Computed values

1. B2 LuMg in Pm-3m: r2SCAN + Boltzmann transport with electron-phonon scattering (remark: this method missed its lab check) phonon-limited electrical resistivity at 295 K 19.1 μΩ·cm, electron mean free path at 295 K, ρλ/ρ<sub>ph</sub> 5.72 nm
2. the bcc Mo(110) / about 4 Å of melt-quenched MoO3 / bcc Mo(110) junction, the lowest in energy of 3 small samples, listed from the bottom up, close-packed rows parallel: r²SCAN (remark: this method missed its lab check; a learned potential made the glass; the film has reacted with the leads) rigid work of separation at the weakest rigid cut 2.96 J/m2, W<sub>sep</sub> (relaxed) at the weakest rigid cut 1.73 J/m2, unrelaxed W<sub>ad</sub>, lower Mo/MoO<sub>3</sub> 6.95 J/m2, rigid W<sub>sep</sub> between the MoO<sub>3</sub> and the upper Mo 7.32 J/m2